DFT results

When the dissociation of adsorbed HCHO into adsorbed HCO and H on I-precovered Mo(110) (6.2 I atoms per nm²) (1.12 nm² cell) is calculated with optB88-vdW//rev-vdW-DF2 (remark: the same calculation in rev-vdW-DF2 missed its lab check on clean surfaces' barriers; any barrier to entering the layer is left out), the energy of the transition state relative to the gas-phase reactant is -0.95 eV.

When the gas-phase oxidative addition of HI to RuCl4 to form RuHCl4I is calculated with ωB97X-V (remark: spin-contaminated; a species has a lower, rearranged form), the I-H distance (broken bond, in the product) is 2.64 Å, the I-H Mayer bond order (broken bond, in the product) is 0.04, the Ru-I distance (new bond in the product) is 2.78 Å, the Ru-I Mayer bond order (new bond in the product) is 0.72, the Ru-H distance (new bond in the product) is 1.55 Å and the Ru-H Mayer bond order (new bond in the product) is 0.83.

When Sn(CH3)Cl3 + Al(CH3)3 → Sn(CH3)2Cl2 + Al(CH3)2Cl (gas-phase ligand exchange) is calculated with ωB97M-V//ωB97X-D3(BJ) (remark: not checked against measurements), the activation enthalpy at 298 K (from separated reactants, singlet path) is -1.2 kJ/mol.

When Ni2Al3 (space group P-3m1) is calculated with r²SCAN, the lattice constant a is 4.005 Å and the lattice constant c is 4.869 Å. As measured, Ni2Al3 (P-3m1) has a = 4.036, c = 4.897 Å (D5_13).

We ran r²SCAN+rVV10 on the etch step NF3(g) → F (on 1 In) + NF2 (on 1 As) (NF3 breaking its N-F bond) on clean In0.5Ga0.5As(110) surface (1.46 nm² cell) (remark: not checked against measurements; the alloy is an ordered stand-in) and found that its adsorption energy before reaction (negative if bound) is -0.24 eV and its reaction energy (from the separated reactants to the product) is -1.84 eV.

When the pre-reactive complex for gas-phase ligand exchange between HfHI3 and BH3 to form HfH2I2 and BH2I (singlet) is calculated with PW6B95-D3(BJ)//ωB97X-D3(BJ) (remark: not checked against measurements), the enthalpy at 298 K relative to the separated reactants is -232.3 kJ/mol.

When an O atom (bonded to 3 Ga; 2.96 Å from the defect) at an O vacancy (charge 0; the missing O was bonded to 1 In and 2 Ga; nearest metals Ga at 1.3 Å, Ga at 1.4 Å, In at 2.6 Å, Ga at 3.3 Å and In at 3.7 Å) in a-In-Ga-O (cation ratio In:Ga = 1:5) is calculated with r²SCAN (remark: not checked against measurements; a learned potential made the glass; with the core hole its sign may differ), the initial-state O 1s binding-energy shift (relative to its element's mean in the defect-free film) is 0.06 eV and the initial-state O 1s binding-energy shift (relative to the same atom without the defect) is 0.01 eV.

When the reaction Hf(acac)3* + F* + Sn(acac)2(g) → Hf(acac)4* + SnF(acac)(g) at a top Hf atom (originally bonded to 6 F) on amorphous HfOF2 model (1.39 nm² cell) is calculated with ωB97M-V//r²SCAN+rVV10 (remark: not checked against measurements; a state may be metastable; crowded by its periodic images; one site of one small amorphous model), the reaction energy of the ligand's uptake is 0.48 eV.